| formula | symmetry | case | method | remark | E_form [eV] |
|---|---|---|---|---|---|
| InAlO3 (indium aluminum oxide) | P1 | neutral indium antisite on the aluminum site (In_Al) (6-fold site), 30-atom supercell, elemental reference states | PBE | - | 3.49 |
| AsP | - | neutral As-on-P antisite (site 3 of 3) in a sheet, 36-atom cell, P-rich | r2SCAN+rVV10 | doubtful: it includes the strain energy of another functional's geometry | -0.27 |
| ordered GeS0.25Se0.375Te0.375 | Pm | neutral tellurium interstitial (Te_i), 32-atom supercell, elemental reference states | r2SCAN+rVV10 | doubtful: it includes the strain energy of another functional's geometry | 1.50 |
| YAl2 intermetallic | Fd-3m | neutral yttrium vacancy (V_Y), 48-atom supercell, Y-rich conditions | MACE-MPA-0 (machine-learned potential) | - | 2.43 |
| SnSb2S2Te2 | - | neutral sulfur antisite on the tellurium site (S_Te) (next to 3 Sb) in a sheet, in-plane strain εxx = εyy = -0.5%, 28 atoms per cell, elemental reference states | MACE-MPA-0+D3(BJ) (machine-learned potential) | - | -0.33 |
| CuAu-ordered Ga2PAs | P-4m2 | neutral P interstitial, 32-atom cell, from the pure elements | PET-OMat-S (machine-learned potential) | - | 2.87 |
| CrOCl | - | neutral Cl vacancy in a sheet, 24-atom cell, from the pure elements | PBEsol | - | 2.76 |
| ordered AlTe0.5Se0.125S0.375 | - | neutral selenium antisite on the tellurium site (Se_Te) (site 1 of 2) in a sheet, 32-atom supercell, elemental reference states | r2SCAN | - | -1.02 |